crystal & system & functional & remark & log10 of the rate constant of crossing the barrier in s⁻¹ (from the adsorbed state, 100 °C) & log10 of the rate constant of crossing the barrier in s⁻¹ (from the adsorbed state, 200 °C) & log10 of the rate constant of crossing the barrier in s⁻¹ (from the adsorbed state, 300 °C) & log10 of the rate constant of crossing the barrier in s⁻¹ (from the adsorbed state, 400 °C) \\
\hline
β-Si$_{3}$N$_{4}$(0001) slab with 6.0 NH$_{2}$ and 6.0 NH surface sites per nm² & reaction Si-N-H* + AlCl3 → Si-N-AlCl2* + HCl (next cycle's ligand exchange; following N-H* + SiCl4 → N-SiCl3* + HCl and then N-SiCl3* + NH3 → N-SiCl2(NH2)* + HCl and then N-SiCl2(NH2)* + NH3 → N-SiCl(NH2)2* + HCl and then N-SiCl(NH2)2* + NH3 → N-Si(NH2)3* + HCl; the grafted Si is bonded to one NH of the surface), simulation box cross-sectional area: 1.50 nm2 & transition-state theory on HSE06-D3(BJ)//r²SCAN+rVV10 & r2SCAN+rVV10 missed its lab check on barriers; the products lie above the transition state & 2.4 & 4.4 & 5.8 & 6.7 \\